Calculated properties

1. LaNbO₃ in Pma2, #28: PET-MAD, harmonic, on a structure that the potential relaxed and DFT didn't lowest optical phonon at Γ (negative if imaginary) by a learned potential 14 cm⁻¹, highest phonon at Γ without the LO shift by a learned potential 628 cm⁻¹, lowest phonon among the waves that double the cell (negative if imaginary) by a learned potential 13 cm⁻¹, most imaginary phonon (negative, or 0 if there is none) by a learned potential 0 cm⁻¹, top of the phonon spectrum by a learned potential 643 cm⁻¹, mean phonon frequency by a learned potential 321 cm⁻¹
2. Ni₃Te₅ in P6₃/mmc, #194: r²SCAN+rVV10 density 7.84 g/cm³, cohesive energy 3.63 eV/atom, states at Fermi level 0.468 per eV per atom
3. NdTiTe₃ in Cmcm, #63: r²SCAN+rVV10 (remark: 4f moments left out) magnetic moment 0.06 μB per atom
4. K₃Tl₂Sn₄ in Immm, #71: HSE06 calculated band gap 0.66 eV
5. Bi₂Tc₂O₇ (111) surface in Fd3̄m, #227: r²SCAN+rVV10 surface energy 1.19 J/m²
6. Sr₂YPSe₆ in Cmc2₁, #36: r2SCAN magnetic moment 0.00 μB per atom
7. BaTa₃Zn₅ in P3̄m1, #164: r2SCAN formation energy -0.14 eV per atom
8. TiTa₃N₆ in P6̄m2, #187: r2SCAN density 8.06 g/cm³, energy above competing phases 189 meV/atom, cohesive energy 6.95 eV/atom, states at Fermi level 0.09 per eV per atom
9. Ba₃Y₂P₄ in C2/m, #12: r2SCAN volume 30.1 Å³ per atom
10. InTi₂Se₄ in Fd3̄m, #227, double counting: fixed, bands: pbesol, kelvin: 600: PBEsol+DMFT at 600 K with a fixed double counting magnetic ions' share of the states at the poorer edge of the gap by DMFT, taken as 0 if there is no gap or a wide band sets it 0.00 %
11. germanium(IV) oxide (110) surface in Fd3̄m, #227: r2SCAN ionization energy 7.81 eV
12. MoSbO4 in I41md: r²SCAN+U density 6.50 g/cm³, energy above competing phases 2 meV/atom
13. BaLaCoRuO₆ in R3, #146: r²SCAN+U largest atomic moment 2.58 μB, magnetisation 0.00 T, lead of parallel spins over the best other order -29 meV per magnetic atom
14. TaNb₄Mn₄P₄ in I4/m, #87: r2SCAN volume 13.8 Å³ per atom
15. Li₆SrLa₄V₈O₂₄ in P2, #3: r2SCAN largest atomic moment 1.18 μB, magnetisation 0.00 T, lead of parallel spins over the best other order -37 meV per magnetic atom
16. Sc₂AsP in R3̄m, #166: r2SCAN magnetic moment 0.00 μB per atom